[HSE06 on r2SCAN geometries] amorphous InGaZnO4, Ga atom (bonded to 5 O; to 4 O without the defect; 2.49 Å from the defect) at interstitial H (charge -1; as a hydroxyl; nearest metals Ga at 2.2 Å, Ga at 2.5 Å, Ga at 2.7 Å, Zn at 2.8 Å and In at 3.0 Å) (remark: such values missed their lab check; a learned potential made the glass; metals trap two of the electrons, and in HSE06 such forms are almost never as stable as charge +1; includes a lasting rearrangement of the glass; the sign means little, as η is near 1): ⁷¹Ga quadrupolar coupling constant C_Q = 19.2 MHz